Computed values

At the GGA-PBEsol level, hexagonal Co₆TiGe₆ (#191) (-1.5% strain applied along the [0001] axis) shows a volume of 12 Å³ per atom.
At the HSE level, monoclinic Mo₄VNb (#11) ((001) in-plane biaxial strain of +1.2%) shows a volume of 16 Å³ per atom.